First-principles data

Formula & Space group & System & Functional & Result \\
\hline
GaZn$_{2}$CuTe$_{4}$ & I$\bar{4}$ & - & r2SCAN & shear modulus 27 GPa; Young's modulus 68 GPa \\
defect chalcopyrite In$_{2}$HgTe$_{4}$ & - & neutral Te-site vacancy (V$_\text{Te}$) & r2SCAN+rVV10 & change of the net moment by a vacancy 0.00 μB \\
Hf3TiO8 & P-1 & - & r2SCAN & bulk modulus 191 GPa \\
(101) SnCdCu$_{2}$Te$_{4}$ surface & I$\bar{4}$ & - & r2SCAN & surface energy 0.36 J/m2 \\